Calculated properties

[PBEsol+D3] CaBe2Ge2 in P4/nmm: calculated energy gap = 0.00 eV
[DFT (LDA)] Sb2SeTe2 in R3m, sheet, 2 layers: average electron effective mass = 0.09 m_0
[PET-OMAD-S (machine-learned potential)] In4Ga2Al2Sb5As3 in Pm: G_Hill = 22.96 GPa, Young's modulus E in the Hill approximation = 59.60 GPa, highest phonon frequency at q = 0 for the cell used in the calculation = 327.3 cm-1, formation energy referenced to the R3m phases of In2GaAlAs4 and In2GaAlSb4 = 21.49 meV atom⁻¹
[DFT-PBEsol] Ta2CS2, isolated sheet: DOS near E_F (about ±0.4 eV) = 0.249 states/eV per atom
[PBE+D4] CaMgH4 in P21/m, (100) surface, 5.8 Å film (remark: doubtful: it includes the strain energy of another functional's geometry): γ_surf = 0.76 J/m^2
[DFT-PBEsol] willemite-II Si3N4, carbon incorporated on the nitrogen sublattice, 1 out of 16: total magnetization of the cell = 1 Bohr magnetons, largest local magnetic moment (spin contribution) = 0.362 Bohr magnetons
[PW91] tetragonal zircon BiVO4, (110) slab, film 5.2 angstroms in thickness (remark: doubtful: it includes the strain energy of another functional's geometry): γ_surf = 0.47 J/m^2
[DFT (r2SCAN)] Zr6FeTe2 in P-62m: volume per atom = 21.2 Å³ per atom